First-principles data

substitutional F at the O site in a-InGaZnO with In:Ga:Zn = 3:2:1, in place of an O atom that was bonded to two Ga (1.88, 1.89 Å) and two In (2.25, 2.29 Å)
functional: HSE06 hybrid DFT
remark: a learned potential made the glass; not checked against measurements; one site in one model; includes a lasting rearrangement of the glass
(-/+) thermodynamic transition level below the conduction band edge: -0.63 eV

gaseous Fe(C4H6)(CO), name: (butadiene)(carbonyl)iron
functional: ωB97X-D3(BJ)
E_ZPE: 2.601 eV

amorphous InGaZnO4 with a low mass density of 4.75 g cm⁻³, Zn atom (with a share of the trapped electrons; neighbours O at 1.91, 2.00 and 2.12 Å; nearest metal In at 2.63 Å; 4.03 Å from the defect) at interstitial H (charge -1; as a hydroxyl; nearest metals Zn at 2.4 Å, In at 2.7 Å, Ga at 3.0 Å, Zn at 3.4 Å and Zn at 4.0 Å)
functional: r2SCAN meta-GGA
remark: such values missed their lab check; a learned potential made the glass; metals trap two of the electrons, and in HSE06 such forms are almost never as stable as charge +1; includes a lasting rearrangement of the glass
nuclear quadrupole coupling constant C_Q of ⁶⁷Zn: -18.8 MHz
asymmetry ηQ of the quadrupole coupling tensor: 0.80

AlN (space group P63mc), ordered alloy formed by replacing 1 out of every 8 Al atoms with Fe, wurtzite-type, uncharged Al7FeN8 cell in space group P3m1, [0001] tensile loading with all other stresses relaxed to zero
functional: r2SCAN meta-GGA
magnetic moment per 16-atom cell at 0% tensile strain: 5 μ_B
magnetic moment per 16-atom cell at 1% tensile strain: 5 μ_B
magnetic moment per 16-atom cell at 2.5% tensile strain: 5 μ_B
magnetic moment per 16-atom cell at 5% tensile strain: 5 μ_B
magnetic moment per 16-atom cell at 7.5% tensile strain: 5 μ_B
magnetic moment per 16-atom cell at 10% tensile strain: 5 μ_B

aqueous cleavage of the Hf-O bond of Hf(OH)3-OTi(OH)3 (a cluster model of doped or mixed HfO2) by H3PO4, 3 additional explicit H₂O, etchant at 1 mol L⁻¹, path starting with binding of the new group at the metal center
functional: LC-ωPBE-D3(BJ)/SMD//B3LYP-D4
remark: this method missed its lab check; includes the metal's uptake of water; the metal may hold too few waters; forms with a further bridge, which can be much lower, were left out
ΔG of the product complex vs. separated reactants (25 °C): -76.0 kJ/mol

antipolar Pbca-ZrO2 with 12.5% of the host cations replaced by aluminum and 3.12% of the oxygen sites left vacant to compensate, fully relaxed, single Zr28Al4O62 SQS
functional: GGA-PBEsol
remark: not checked against measurements; the polar phase is strongly distorted
energy relative to the polar orthorhombic Pca2_1 phase: 33.7 meV per formula unit

diamond cubic Si (space group Fd-3m), pair made of substitutional Ge and a Cl interstitial, charge +1, atom: Si with 1 Cl at 2.14 Å, 2 Si at 2.30 to 2.37 Å and 1 Ge at 2.37 Å, 2.1 Å from the defect
functional: r²SCAN ΔSCF
remark: such values missed their lab check; one k-point can split like atoms by about 0.3 eV; the frozen core may make Si's shifts 10 to 20% too large
Si 2p core-level shift relative to the perfect crystal: 1.05 eV
initial-state contribution to the Si 2p core-level shift relative to the perfect crystal: 1.08 eV
final-state relaxation contribution to the Si 2p BE shift from the perfect-lattice value: -0.03 eV

CpH adsorbed on Si-terminated TaSi2(10-12)
functional: rev-vdW-DF2
remark: this method missed its lab check
adsorption energy, with more negative values meaning stronger binding: -1.30 eV
formation energy w.r.t. CH4(g) + H2(g): 4.70 eV

gas-phase ion-pair formation e⁻ + CH3CHFCH3 → iPr⁺ + F⁻ + e⁻, parent molecule: 2-fluoropropane
functional: CCSD(T)//ωB97X-D3(BJ)
remark: not checked against measurements
thermochemical threshold Eth(0 K): 8.96 eV

pristine Cu(111), benzaldehyde adsorbed, A = 0.88 nm², P = 10 Pa
functional: transition-state theory on r²SCAN+rVV10
log10(equilibrium coverage) of the molecularly adsorbed species at 250 °C, as a fraction of sites and with reactions neglected: -3.2

clean NiAl(110), O atom (bonded to H and C, and to Al of the surface) of intact adsorbed EtOH, θ = 1.08 nm⁻²
functional: RPBE ΔSCF on r²SCAN+rVV10 geometries
remark: not checked against measurements
core-level O 1s binding-energy shift (relative to O bonded to H and C in gaseous EtOH, after adding the adsorbate-free surface's work function): -0.28 eV

CO2* → CO* + O* step on an Mo(110) surface pre-dosed with 10.7 CO per nm², A = 1.12 nm²
functional: harmonic transition-state theory on optB88-vdW//rev-vdW-DF2
remark: the same calculation in rev-vdW-DF2 missed its lab check on clean surfaces' barriers; any barrier to entering the layer is left out; the saddle is mainly another motion than the bond's breaking
log10 of the reactive sticking coefficient at 300 °C, neglecting site blocking by the layer: -6.6

amorphous indium zinc oxide with an atomic In:Zn ratio of 1:3, O vacancy holding two H (charge +1; as two H on metals; the missing O was bonded to 1 In and 3 Zn; nearest metals Zn at 1.9 Å, Zn at 2.1 Å, Zn at 2.2 Å, In at 2.4 Å and Zn at 3.0 Å)
functional: r2SCAN meta-GGA
remark: not checked against measurements; a learned potential made the glass; the structure isn't a minimum in HSE06; this form is never the stable one in HSE06
overall ESR hyperfine broadening from In, Ga and H nuclei (standard deviation σ): 9.7 mT
rms EPR linewidth ΔB_rms (whole pattern, In, Ga and H hyperfine structure, top-contributing nucleus left out): 5.1 mT
effective fraction of the ~150-atom cell over which the spin is delocalised (participation ratio): 0.108

tetragonal (P42/nmc) ZrO2 with Sr on 3.12% of the cation sites and Ta on 6.25% of the cation sites, stress-free, one quasi-random Zr29Ta2SrO64 cell
functional: DFT-LDA
remark: the same calculation in r2SCAN+rVV10 missed its lab check
direction-averaged clamped-strain static permittivity: 41.7
lowest principal static dielectric constant at constant strain: 23.9
middle principal static relative permittivity at fixed strain: 47.4
largest principal static relative permittivity ε^S: 53.8

a free-standing (100) film of 6 cation layers cut from rock salt (Fm-3m) GaN, bare
functional: r²SCAN+rVV10
remark: not checked against measurements
separation of cation layers 1 and 2 (layer 1 outermost, mean of the two faces): 2.053 Å
separation of cation layers 2 and 3 (layer 1 outermost, mean of the two faces): 2.117 Å
separation of cation layers 3 and 4 (layer 1 outermost, mean of the two faces): 2.101 Å

beta-Si3N4, pair made of Ti at the Si position and a H interstitial, charge +1, atom: Si with 4 N at 1.71 to 1.79 Å, 2.2 Å from the defect
functional: PBEsol ΔSCF on r²SCAN geometries
remark: such values missed their lab check; the frozen core may make Si's shifts 10 to 20% too large
Si 2p core-level shift relative to the perfect crystal: 0.78 eV